Calculated properties

Q: What does HSE give for the (10-10) surface plane of trigonal NiAl5 (P-3m1) (4.9 Å film)?
A: The theoretical band gap is 0.00 eV.